Calculated properties

Sb substituting for Cd in Cu2CdSiS2Se2 (C2) (1 in 4) was studied in RS-DDH, where its calculated HOMO-LUMO energy gap ΔE$_{HL}$ equals 0.000 eV.
Within r2SCAN meta-GGA, the (0 1 0) face of orthorhombic Ba$_2$Si (Pnma) (5.3 Å thick film) is found to have a surface energy per unit area of 0.4 J/m2.
A neutral Cu vacancy (site 1 of 3) in monoclinic Cu$_3$TiO$_4$ (P2/m) (32-atom simulation cell, with respect to the elemental phases) was studied in r²SCAN+D3(BJ) (remark: doubtful: it includes the strain energy of another functional's geometry), where its ΔE$_f$ equals 1.4 eV.
The (1 1 0) face of tetragonal RuSc$_4$Mg$_3$ (P4/mmm) (4.5 Å thick film) was studied in DFT (PBEsol), where its surface energy per unit area equals 1.2 J/m2.
Within MS-B86bl, neutral antisite In on the Ta sublattice in cubic InFe$_4$Ta (F-43m) (24-atom simulation cell, with respect to the elemental phases) is found to have a ΔE$_f$ of 1.0 eV.
monoclinic Zn$_2$Cd$_4$BeMgTe$_8$ (Cm) was studied in HSE06 hybrid DFT, where its mean nearest-neighbour (NN) distance of magnesium for a coordination number of 4 equals 2.812 Å and its mean nearest-neighbour (NN) distance of beryllium for a coordination number of 4 equals 2.540 Å.
Within DFT (PBEsol), the (1 1 0) face of chalcopyrite GaCuSe$_2$ (4.0 Å thick film) is found to have a VBM depth below vacuum of 5.6 eV.
The (11-20) surface of Zr4CuC2N (R-3m) (8.2 Å film) was studied in HISS, where its density of electronic states g(E) within roughly 0.2 eV on either side of the Fermi level equals 0.293 states/eV per atom.
Within DFT (PBEsol), monoclinic Cu$_2$Ir$_7$Y$_2$La (C2/m) is found to have a density of electronic states g(E) within roughly 0.4 eV on either side of the Fermi level of 0.719 states/eV per atom.
A neutral Al vacancy (next to 12 Al, 1 Ru and 1 Y) in triclinic Al$_{11}$RuY (P-1) (supercell size: 26 atoms) was studied in DFT (PBEsol), where its density of electronic states g(E) within roughly 0.4 eV on either side of the Fermi level equals 0.400 states/eV per atom.
Within DFT (PBEsol), rhombohedral ordered Ba$_{0.75}$Sr$_{0.25}$Mg$_2$ (R3m) is found to have a density of electronic states g(E) within roughly 0.4 eV on either side of the Fermi level of 0.871 states/eV per atom.
Within r2SCAN meta-GGA, monoclinic HfCaGeO$_5$ (C2/c) is found to have a unit-cell edge length a of 6.829 Å, a b-axis lattice constant of 9.104 Å and a lattice parameter c of 7.440 Å.
rhombohedral TiIn$_3$Sc$_3$Se$_8$ (R-3m) was studied in r2SCAN meta-GGA, where its formation energy per atom equals -1.4 eV atom⁻¹.
Within SCAN+rVV10, the (1 0 1) face of tetragonal CoW$_2$ (I4/mcm) (9.2 Å thick film) (remark: doubtful: it includes the strain energy of another functional's geometry) is found to have a surface energy per unit area of 3.9 J/m2.
orthorhombic ordered PbSnSeS$_{0.5}$Te$_{0.5}$ (Amm2) was studied in PBE0-1/3, where its calculated bandgap equals 1.5 eV.
Re substituting for Hf in 1T-HfS$_2$ (P-3m1) (1 in every 9 substituted) was studied in r2SCAN meta-GGA (remark: doubtful: it includes the strain energy of another functional's geometry), where its energy of substitution equals 4.9 eV.
tetragonal AlMnV$_4$ (P4/mmm) was studied in PET-OMat-S (machine-learned potential), where its C$_{44}$ equals 72.52 GPa, its ν (Hill average) equals 0.347, its longitudinal wave speed c$_L$ in a polycrystal equals 6.488 km/s, its polycrystalline transverse sound velocity equals 3.143 km/s and its Debye temperature from elastic constants equals 444.2 K.
Vanadium substituting for Ge in tetragonal GeS$_2$ (P4$_2$/nmc) (1 in every 8 substituted) was studied in SevenNet-l3i5+D3(BJ) (machine-learned potential), where its energy of substitution equals -0.6 eV.
Within r²SCAN+SOC, the (10-10) face of hexagonal RhSc$_6$As$_2$ (P-62m) (19.0 Å thick film) is found to have a density of electronic states g(E) within roughly 0.2 eV on either side of the Fermi level of 1.084 states/eV per atom.
Within r2SCAN meta-GGA, triclinic CuTa$_5$ (P-1) is found to have an atomic volume of 17 A^3/atom.
Within OFR2, a neutral Ta vacancy (site 2 of 2) in Ta2WSe2Te4 (P3m1) (36-atom cell) (remark: doubtful: the cells may differ in a second way, such as a distortion that only some of them made, so their differences needn't come from the stated change) is found to have a density of electronic states g(E) within roughly 0.4 eV on either side of the Fermi level of 0.440 states/eV per atom.
Within HSE06 hybrid DFT, the (1 1 0) face of tetragonal ordered Ta$_{1.5}$Nb$_{0.5}$Mn (P4/mmm) (8.7 Å thick film) is found to have a calculated bandgap of 0.0 eV.
Within HSE06 hybrid DFT, the (10-10) face of trigonal Ga$_2$Ni$_2$ScLa (P-3m1) (7.4 Å thick film) (remark: doubtful: the cells may differ in a second way, such as a distortion that only some of them made, so their differences needn't come from the stated change) is found to have a density of electronic states g(E) within roughly 0.2 eV on either side of the Fermi level of 0.481 states/eV per atom.
orthorhombic Rh$_4$CoRuMoTa (Amm2) was studied in MACE-MPA-0 (machine-learned potential), where its formation energy per atom equals -0.3 eV atom⁻¹.
Mn substituting for Pd in orthorhombic PdZrSi (Pnma) (1 in every 8 substituted) was studied in DFT (PBEsol) (remark: doubtful: the moment doesn't fit the electron count, so bands are partly filled on this k-mesh), where its total spin magnetic moment of the cell equals 2.796 μ_B and its maximum site-projected spin moment equals 2.369 μ_B.
Within BEEF-vdW, the (1 1 0) face of orthorhombic AlCe (Cmcm) (8.6 Å thick film) is found to have a net spin moment of 0.5 μB per atom.
Within N12, a neutral Nb vacancy in cubic Co$_4$FeNb (F-43m) (24-atom simulation cell, with respect to the elemental phases) is found to have a ΔE$_f$ of 4.3 eV.
Within DFT (PBEsol), S substituting for N (site 1 of 3) in orthorhombic Zr$_4$Hf$_2$CN$_5$ (Pmmm) (1 in every 20 substituted) is found to have an energy of substitution of 2.4 eV.
Within r2SCAN meta-GGA, the (1 0 0) face of tetragonal Pt$_8$Co (I4/mmm) (8.2 Å thick film) is found to have a surface energy per unit area of 2.2 J/m2.
monoclinic ordered WTe$_{1.75}$S$_{0.25}$ (Pm) was studied in vdW-DF2, where its density of electronic states g(E) within roughly 0.4 eV on either side of the Fermi level equals 0.275 states/eV per atom.
The (11-20) face of rhombohedral AlCu$_6$ (R-3m) (5.2 Å thick film) was studied in HSE06 hybrid DFT (remark: doubtful: it includes the strain energy of another functional's geometry), where its surface energy per unit area equals 1.4 J/m2.
monoclinic ordered NbMo$_{0.5}$W$_{0.5}$Se$_4$ (Pm) was studied in GFN1-xTB (tight binding) (remark: doubtful: it relaxed to a cell whose proportions differ from the given one's by over 8%), where its density of electronic states g(E) within roughly 0.4 eV on either side of the Fermi level equals 0.599 states/eV per atom.